Calculated properties

Formula; Space group; System; Method; Remark; Result
alpha-quartz SiO2; -; platinum substitutional on silicon, lowest-energy configuration for each charge state; HSEsol; not checked against measurements; relaxation volume (charge 0) 28.3 Å³
rhombohedral ZnInGaO4; R3m; lithium substitutional on indium, ordered host, 1×10²⁰ defects per cm³ in charge state -2, excluding free-carrier scattering; HSE06 (partly with r2SCAN force constants) + T-matrix and Boltzmann transport; "the same calculation in r2SCAN missed its lab check on dopants that give free carriers; the defect's scattering is probably a little low; the real, disordered material conducts heat much less well; rough, as an atom is too loosely held to be harmonic"; "mean phonon-defect scattering rate (0.5 THz) 0.078 ns⁻¹; mean phonon-defect scattering rate (1 THz) 1.1 ns⁻¹; mean phonon-defect scattering rate (1.5 THz) 4.9 ns⁻¹; mean phonon-defect scattering rate (2 THz) 12 ns⁻¹; mean phonon-defect scattering rate (3 THz) 68 ns⁻¹; mean phonon-defect scattering rate (4 THz) 100 ns⁻¹"
hexagonal Ru; P63/mmc; random distribution of interstitial nitrogen, concentration of 3.1 per 100 host sites; PBEsol; -; density of states at the Fermi level 0.82 states/(eV atom)
monoclinic HfO2; P21/c; palladium substitutional on hafnium, total magnetic moment 0 μB for q = 0 and 1 μB for q = -1; DD-r2SCAN; such values missed their lab check; "vertical emission energy if radiative (electron capture at charge 0) 2.66 eV; vertical photoionization energy (electron release from charge -1) 5.18 eV"